We ran DFT-PBEsol on InLiO (P4/mmm, no. 123) and found that its enthalpy of formation is -1.18 eV atom⁻¹.

When ordered Mg0.5Cd0.25Zn0.25O (P4/mmm, no. 123) is calculated with DFT-r2SCAN, the mean atomic volume is 10.7 Å3/atom.

We ran DFT-PBEsol on C13Si3 (P3m1, no. 156) and found that its DOS within ~0.4 eV of EF is 0.078 states/eV per atom.

We ran DFT (LDA) on rhombohedral K2Sn2O3 (R-3m, no. 166) and found that its calculated band gap Eg is 0.76 eV.

We ran DFT-PBEsol on Zr3VO8 (Pm-3m, no. 221) and found that its mean atomic volume is 10.3 Å3/atom.

When ordered W0.25Mo0.75Se2 (P-6m2, no. 187) ((0001) in-plane biaxial strain of +0.5%) is calculated with rev-vdW-DF2, the mean atomic volume is 20.7 Å3/atom.

We ran DFT (LDA) on WNbSe4 (P-6m2, no. 187) and found that its DOS within ~0.2 eV of EF is 0.468 states/eV per atom.

We ran WC on In2AlSb3 (I-4m2) (+1% biaxial strain in the (001) plane) (remark: doubtful: the gap is so narrow that the bands may be crossed or inverted) and found that its calculated lowest direct bandgap is 0.044 eV.

When ordered GeS0.4Se0.6 (R-3m, no. 166) is calculated with PET-OMat-S (machine-learned potential), the stiffness matrix element C44 is 50.59 GPa.

When Ag2PbGeTe4 (Ama2, no. 40) ((001)-plane biaxial strain: -2.4%, cell clamped out of plane) is calculated with TPSS, the directionally averaged hole effective mass (harmonic mean) is 0.221 mₑ, the energy relative to the unstrained structure is 6.729 meV per atom and the mean in-plane stress (negative in compression) is -1.438 GPa.

We ran rev-vdW-DF2 on AlBNP (P-6m2, no. 187) and found that its enthalpy of formation is 1.15 eV atom⁻¹.

We ran DFT-r2SCAN on Ru2PtNiSi4 (Pm, no. 6) and found that its density is 8.733 g/cc, its mean NN distance is 2.378 Å, its lattice parameter a is 5.574 Å, its b-axis length is 3.112 Å, its cell length c is 6.229 Å and its conventional unit-cell parameter β is 90.24 deg.

When ordered Mg0.25Hg0.25Zn0.5O (P3m1, no. 156) (shear strain of +6.75% between the [0001] and [1-100] directions) is calculated with PET-OMAD-S (machine-learned potential) (remark: without LO-TO splitting), the highest optical phonon frequency at Γ is 587 cm⁻¹.

We ran DFT (LDA) on SnPb2CGe2 (P3m1) (remark: doubtful: it includes the strain energy of another functional's geometry) and found that its enthalpy of formation is 0.76 eV atom⁻¹.

When La2FeScO6 (P4/mmm, no. 123) (P = 20 GPa) is calculated with DFT-PBE, the magnetization M is 0.24 μB/atom.

When HfO2 (Pca21) (-1% uniaxial strain along [100]) is calculated with DFT-PBE, the calculated lowest direct bandgap is 4.589 eV. As measured, unstrained HfO2 (phase not stated) has a smallest direct gap of 5.9 eV.